DFT results

crystal; space group; system; method; result
V2O5; Ama2; -; G₀W₀@r2SCAN, with spin-orbit coupling where it matters, averaged at 300 K, over all directions; G0W0 avg. electron mass m* 1.14 m_0
calcium orthovanadate (Ca3V2O8); C2/m; -; G₀W₀@r2SCAN, with spin-orbit coupling where it matters, averaged at 300 K, over all directions; G0W0 avg. electron mass m* 2.11 m_0
Cs2PbCdBr3Cl3; R3; start: r²SCAN, carriers: both; G₀W₀@r2SCAN, with spin-orbit coupling where it matters, averaged at 300 K, over all directions; "G0W0 avg. electron mass m* 0.41 m_0; ⟨m_h*⟩ (G₀W₀) 0.61 m_0"
LiBeP; Pnma; start: r²SCAN, carriers: electrons; G₀W₀@r2SCAN, with spin-orbit coupling where it matters, averaged at 300 K, over all directions; G0W0 avg. electron mass m* 0.54 m_0